DFT results

Within r²SCAN, a single ruthenium impurity atom in hexagonal tungsten carbide (space group P-6m2, no. 187) (remark: it replaces W; with a chemical potential of -0.35 eV for the replaced atom) is found to have a solution energy E_sol (elemental solute reference) of 0.83 eV.
A dilute Mo solute in Re3As7 (space group Im-3m) was studied in r²SCAN (remark: it replaces Re; with a chemical potential of -0.35 eV for the replaced atom), where its solution energy E_sol (elemental solute reference) equals -1.53 eV.
Within r²SCAN, a dilute S solute in kagome FeSn (space group P6/mmm) (remark: it replaces Sn; with a chemical potential of 0.0 eV for the replaced atom) is found to have a solution energy E_sol (elemental solute reference) of -0.37 eV.
Within r²SCAN, a single copper impurity atom in yttrium tetraboride (YB4) (space group P4/mbm, no. 127) (remark: it replaces Y; with a chemical potential of -3.23 eV for the replaced atom) is found to have a solution energy E_sol (elemental solute reference) of 1.33 eV.
Dilute B_Si in CuNb4Si (space group P4/mcc, no. 124) was studied in r²SCAN (remark: with a chemical potential of -1.97 eV for the replaced atom), where its solution energy E_sol (elemental solute reference) equals -1.25 eV.
Within r²SCAN, a single hafnium impurity atom in Ga3Ni20B6 (space group Fm-3m, no. 225) (remark: it replaces Ga; with a chemical potential of -1.01 eV for the replaced atom) is found to have a solution energy E_sol (elemental solute reference) of -2.21 eV.
Within r²SCAN, a single indium impurity atom in Zn6La2Ge3 (space group P-62m, no. 189) (remark: it replaces Ge; with a chemical potential of -0.32 eV for the replaced atom) is found to have a solution energy E_sol (elemental solute reference) of 0.43 eV.
Within r²SCAN, a single silicon impurity atom in Nb4BaO6 (space group P4/mmm, no. 123) (remark: it replaces Nb; with a chemical potential of -0.21 eV for the replaced atom) is found to have a solution energy E_sol (elemental solute reference) of 1.90 eV.
Dilute N_Se in In4As3Se (space group I-42m, no. 121) was studied in r2SCAN+rVV10 (remark: with a chemical potential of -1.31 eV for the replaced atom), where its solution energy E_sol (elemental solute reference) equals -0.63 eV.
A single antimony impurity atom in Rh3ScSi7 (space group R-3c, no. 167) was studied in r²SCAN (remark: it replaces Sc; with a chemical potential of -2.08 eV for the replaced atom), where its solution energy E_sol (elemental solute reference) equals 1.87 eV.
Within r²SCAN, a single titanium impurity atom in GaTa3C2 (space group P63/mmc, no. 194) (remark: it replaces Ta; with a chemical potential of -0.95 eV for the replaced atom) is found to have a solution energy E_sol (elemental solute reference) of -1.86 eV.
Dilute B_Si in B20 manganese monosilicide was studied in r²SCAN (remark: with a chemical potential of -0.14 eV for the replaced atom), where its solution energy E_sol (elemental solute reference) equals 1.26 eV.
Within r²SCAN, a single silicon impurity atom in Cu3Mn (space group Pm-3m, no. 221) (remark: it replaces Cu; with a chemical potential of 0.0 eV for the replaced atom) is found to have a solution energy E_sol (elemental solute reference) of -0.53 eV.
A single germanium impurity atom in Ga2Mo2C (space group P63/mmc, no. 194) was studied in r²SCAN (remark: it replaces Ga; with a chemical potential of -0.18 eV for the replaced atom), where its solution energy E_sol (elemental solute reference) equals -0.11 eV.
A single silver impurity atom in L12 scandium trialuminide was studied in r²SCAN (remark: it replaces Al; with a chemical potential of -0.33 eV for the replaced atom), where its solution energy E_sol (elemental solute reference) equals -0.17 eV.
A dilute Al solute in RuIr3O8 (space group Immm) was studied in r²SCAN (remark: it replaces Ru; with a chemical potential of -1.47 eV for the replaced atom), where its solution energy E_sol (elemental solute reference) equals -6.31 eV.